crystal  symmetry  functional  result
scandium nickel platinum antimonide (Sc2NiPtSb2)  Pm  r²SCAN  mean Bader basin volume (Sc) 11.3 Å³; mean Bader basin volume (Ni) 17.2 Å³; mean Bader basin volume (Pt) 25.8 Å³; mean Bader basin volume (Sb) 27.5 Å³
lanthanum platinum tin antimonide (La2Pt4SnSb3)  P-4m2  r²SCAN  mean Bader basin volume (La) 22.9 Å³; mean Bader basin volume (Pt) 24.5 Å³; mean Bader basin volume (Sn) 20.2 Å³; mean Bader basin volume (Sb) 21.6 Å³